Simulation summary

Formula; Space group; Theory; Remark; Alloy formation energy referenced to the Fd-3m phases of germanium and silicon [meV atom⁻¹]
ordered Si0.375Ge0.625; P-43m, no. 215; DFT-LDA; -; 17.75
ordered Si0.625Ge0.375; P-43m, no. 215; r2SCAN meta-GGA; doubtful: two programs disagree under PBEsol; 11.12